{"compound": "Ca2ZnGa3Al4", "space_group": "P-4m2", "method": "r²SCAN+SOC", "volume [Å³ per atom]": 19.7}
{"compound": "monoclinic copper aluminum ditelluride", "space_group": "Pm", "system": "at 2 GPa", "method": "r²SCAN+D3(BJ)", "lattice constant a [Å]": 4.039, "lattice constant b [Å]": 4.036, "lattice constant c [Å]": 5.987, "density [g/cm³]": 5.884, "mean distance to the nearest neighbour [Å]": 2.622, "shortest distance from Al to its first shell of neighbours [Å]": 2.624, "experimental value": "CuAlTe2 (chalcopyrite, I-42d) at ambient pressure: density 5.5 g/cm³"}
{"compound": "monoclinic In3AlSb2As2", "space_group": "C2", "method": "SevenNet-0 (machine-learned potential)", "energy of formation [eV per atom]": -0.21}
{"compound": "BaSrRh2Co2As4", "space_group": "C222", "method": "r²SCAN+rVV10", "density of states within about 0.4 eV of the Fermi level [states/eV per atom]": 0.696}
{"compound": "orthorhombic strontium stannate", "space_group": "Imma", "system": "+2.25% shear strain between [001] and [100]", "method": "LDA", "energy relative to the unstrained cell [meV/atom]": 0.731, "shear stress [GPa]": 0.858}
{"compound": "orthorhombic SnSi5", "space_group": "Cmc2_1", "method": "GGA-PBEsol", "shear modulus (Hill average) [GPa]": 37.19, "Young's modulus (Hill average) [GPa]": 94.79, "Poisson's ratio (Hill average)": 0.275, "Vickers hardness (empirical estimate) [GPa]": 5.615, "longitudinal speed of sound in a polycrystal [km/s]": 6.270}
{"compound": "tetragonal V2Se", "space_group": "P4/nmm", "method": "r²SCAN+D3(BJ)", "lattice constant a [Å]": 3.129, "lattice constant c [Å]": 9.470, "density [g/cm³]": 6.479, "mean distance to the nearest neighbour [Å]": 2.533, "mean distance from Se to its 5 nearest neighbours [Å]": 2.524}
{"compound": "Ba2NiSbO6", "space_group": "Fm-3m", "method": "r²SCAN-L", "density of states within about 0.2 eV of the Fermi level [states/eV per atom]": 0.168}